Calculated properties

With r²SCAN, we obtain for V_O + F near the interface of m-HfO2(001) on amorphous SiO2 (z = 0.5 Å into m-HfO2, with z = 0 at interface 2) (remark: one site in one model; a metastable level in HSE06; the same calculation in HSE06 missed its lab check) a trap energy above the monoclinic HfO2 valence band, +1/0 transition of 3.20 eV.